| Formula | System | Theory | Remark | Activation barrier from the adsorbed reactant [eV] |
|---|---|---|---|---|
| reaction AlH(Me-amd)* → Al(Me-amd)* + H* on Al/Sc-terminated Al3Sc(111) | Me-amd: N,N'-dimethylacetamidinate | r²SCAN+rVV10//rev-vdW-DF2 | the same calculation in rev-vdW-DF2 missed its lab check | 0.62 |